DFT results

When CaF2-type PtAl2 ([001]–[110] shear strain: +1.12%) is calculated with DFT (r2SCAN), the near-Fermi-level density of states (DOS, window half-width ≈ 0.2 eV) is 0.378 states/eV per atom, the average Fermi velocity is 10.36 10⁵ m/s, the E_strained − E_unstrained is 0.371 meV atom⁻¹ and the tangential stress is 0.593 GPa.
When TiIr5P (space group P4/mmm, tetragonal) (lattice fixed to that of TiPt5P) is calculated with hybrid DFT (HSE06), the near-Fermi-level density of states (DOS, window half-width ≈ 0.2 eV) is 0.333 states/eV per atom.
When B19 WIr (space group Pmma, orthorhombic) (-0.8% (001) biaxial strain) is calculated with TM, the near-Fermi-level density of states (DOS, window half-width ≈ 0.2 eV) is 0.619 states/eV per atom, the average Fermi velocity is 5.755 10⁵ m/s, the E_strained − E_unstrained is 4.828 meV atom⁻¹ and the average in-plane stress (tensile positive) is -6.287 GPa.
We ran optB88-vdW on Hf2GeN (space group P63/mmc, hexagonal) and found that its near-Fermi-level density of states (DOS, window half-width ≈ 0.2 eV) is 0.365 states/eV per atom.
When ordered InP0.25Sb0.75 (space group P3m1, trigonal) is calculated with TASK, the near-Fermi-level density of states (DOS, window half-width ≈ 0.2 eV) is 0.023 states/eV per atom.
We ran MS2 on Ni2CuGa (space group I4/mmm, tetragonal) and found that its near-Fermi-level density of states (DOS, window half-width ≈ 0.2 eV) is 0.347 states/eV per atom and its average Fermi velocity is 6.534 10⁵ m/s.
We ran BEEF-vdW on TiNbGe2Si2 (space group F222, orthorhombic) and found that its near-Fermi-level density of states (DOS, window half-width ≈ 0.2 eV) is 0.304 states/eV per atom.
We ran HISS on PbSiGe2 (space group Pmm2, orthorhombic) and found that its near-Fermi-level density of states (DOS, window half-width ≈ 0.2 eV) is 0.008 states/eV per atom.
When Ti3S5Se (space group Cm, monoclinic) is calculated with optB88-vdW, the near-Fermi-level density of states (DOS, window half-width ≈ 0.2 eV) is 0.158 states/eV per atom.
When VZn3 (space group Pm-3m, cubic) is calculated with hybrid DFT (HSE06), the near-Fermi-level density of states (DOS, window half-width ≈ 0.2 eV) is 0.396 states/eV per atom and the average Fermi velocity is 4.593 10⁵ m/s.
We ran DFT (PBEsol) on Li4CuSi (space group P4/mmm, tetragonal) (lattice fixed to that of Au4CuSi) and found that its near-Fermi-level density of states (DOS, window half-width ≈ 0.2 eV) is 0.382 states/eV per atom, its intraband plasma frequency ω_p (isotropic average) is 3.664 eV, its basal-plane Drude plasma energy ħω_p is 4.026 eV, its Drude ħω_p (c-axis component) is 2.803 eV, its direction-averaged ρλ is 18.86 10⁻¹⁶ Ω m² and its basal-plane resistivity scaling figure of merit (ρ_0λ) is 16.00 10⁻¹⁶ Ω m².
We ran optB88-vdW on AuSn2In (space group I-4m2, tetragonal) and found that its near-Fermi-level density of states (DOS, window half-width ≈ 0.2 eV) is 0.421 states/eV per atom and its average Fermi velocity is 9.917 10⁵ m/s.
When Ca3GaO (space group Pm-3m) (+0.8% biaxial strain in the (001) plane) is calculated with r2SCAN+rVV10, the near-Fermi-level density of states (DOS, window half-width ≈ 0.2 eV) is 0.652 states/eV per atom.
When TiPtAl (space group P63/mmc, hexagonal) is calculated with DFT (r2SCAN), the near-Fermi-level density of states (DOS, window half-width ≈ 0.2 eV) is 0.618 states/eV per atom.
We ran DFT (r2SCAN) on MgCaNi2P2 (space group P-3m1, trigonal) and found that its near-Fermi-level density of states (DOS, window half-width ≈ 0.2 eV) is 0.425 states/eV per atom, its intraband plasma frequency ω_p (isotropic average) is 4.620 eV, its basal-plane Drude plasma energy ħω_p is 5.027 eV, its Drude ħω_p (c-axis component) is 3.675 eV, its direction-averaged ρλ is 12.87 10⁻¹⁶ Ω m² and its basal-plane resistivity scaling figure of merit (ρ_0λ) is 11.24 10⁻¹⁶ Ω m².
When MoAl (space group Pmma, orthorhombic) is calculated with revTPSS, the near-Fermi-level density of states (DOS, window half-width ≈ 0.2 eV) is 0.568 states/eV per atom and the average Fermi velocity is 5.379 10⁵ m/s.